First-principles data

| Formula | Space group | System | Method | Remark | net unpaired spin inside the atomic Voronoi polyhedron [electrons] |
|---|---|---|---|---|---|
| zinc-blende GeSi | - | copper substitutional on silicon, an ordered alloy, charge 0, spin 1/2, about Cs symmetry, nucleus: Ge with 1 Cu at 2.39 Å and 3 Si at 2.39 to 2.40 Å, with the most spin | PBEsol on HSE06 geometries | not the lowest state that a search found; not HSE06's ground state; probably depends on the cell's size; a mean over unlike nuclei or directions; sensitive to the k-mesh | 0.145 |
| diamond cubic Si | #227 | substitutional technetium, charge +1, spin 1, about Td symmetry, nucleus: Si with 4 Si at 2.35 to 2.37 Å, 3.89 Å from the atom with the most spin, mean of 12 alike | DD-PBE0 on HSE06 geometries | not fully relaxed | 0.020 |